DFT results

Formula	Space group	Method	Result
GaMo4Se8	F-43m, cubic	DFT-HSE06	sizes of the largest moments within atomic spheres (Mo) 0.21 μB
CaCr3(BO3)4	R32, rhombohedral	DFT-HSE06	sizes of the largest moments within atomic spheres (Cr) 2.50 μB
YPt2O6	P-31m, trigonal	DFT-HSE06	sizes of the largest moments within atomic spheres (O) 0.37 μB; sizes of the largest moments within atomic spheres (Pt) 0.18 μB
Rb3AgZn2F9	P-3m1, trigonal	DFT-HSE06	sizes of the largest moments within atomic spheres (Ag) 0.65 μB
Rb2LiPdBr6	R-3m	DFT-HSE06	sizes of the largest moments within atomic spheres (Pd) 0.57 μB
La6IO12	R-3	DFT-HSE06	sizes of the largest moments within atomic spheres (O) 0.12 μB
Na3Fe2Br8	C2/m, monoclinic	DFT-HSE06	sizes of the largest moments within atomic spheres (Fe) 4.05 μB; sizes of the largest moments within atomic spheres (Br) 0.16 μB